{"compound": "low quartz (SiO2)", "system": "defect pair of a C substitutional on O and a Ge substitutional on Si (CO–GeSi), charge -1, spin 1/2, about C1 symmetry, nucleus: O with 1 Si at 1.59 Å and 1 Ge at 1.78 Å, 3.01 Å from the atom with the most spin", "method": "r²SCAN on HSE06 geometries", "electric quadrupole interaction constant eQV_zz/h of O-17 [MHz]": -5.47, "spin density integrated over the atom's Voronoi cell [electrons]": 0.022}
{"compound": "monoclinic HfO2", "space_group": "P21/c, monoclinic", "system": "defect pair of a Si substitutional on Hf and an interstitial N atom (Si_Hf–N_i), charge 0, spin 1/2, about C1 symmetry, nucleus: O with 1 N at 1.33 Å and 2 Hf at 2.14 to 2.15 Å, 1.33 Å from the atom with the most spin", "method": "DD-PBE0 on HSE06 geometries", "remark": "this charge is never the stable one; the sign means little, as η is near 1", "electric quadrupole interaction constant eQV_zz/h of O-17 [MHz]": -10.9}
{"compound": "alpha-Al2O3", "space_group": "R-3c, rhombohedral", "system": "Al self-interstitial (Al_i), charge +2, spin 1/2, about C3 symmetry, nucleus: O with 4 Al at 1.83 to 2.01 Å, 2.29 Å from the atom with the most spin, mean of 3 alike", "method": "r²SCAN on HSE06 geometries", "remark": "this charge is never the stable one", "electric quadrupole interaction constant eQV_zz/h of O-17 [MHz]": -1.32, "spin density integrated over the atom's Voronoi cell [electrons]": 0.118}